First-principles data

rhombohedral Fe₂Co₂Pt [#160], neutral iron on the platinum site, 35-atom supercell, elemental reference states | PET-OMat-S (machine-learned potential) | formation energy E_f: -0.1 eV